First-principles data

Mg8O2AsS5 (P1), close pair; DFT-HSE06; shortest As···As pair distance d_min 2.580 Å